r2SCAN+rVV10 predicts that a single Fe atom adsorbed at the B step edge (triangular microfacet) of Ag(111) (remark: this method missed its lab check on metal adatoms) has an adsorption energy at the step's foot, from the free atom (negative if bound) of -3.184 eV.